one Cl2 molecule on free-standing monolayer h-BN with a ten-atom hole (two fused rings) whose 8 rim atoms each carry one H, the relaxed defect's two sides differ, and one is called the upper, dissociated by HSE06-D3(BJ) on r2SCAN+rVV10 geometries (remark: bonds of the sheet break open; the molecule pulls one of the sheet's atoms from its place; HCl comes free of the sheet; one such state, which may not be the lowest) → computed zone-center energy gap in a periodic sheet of 94 atoms 5.38 eV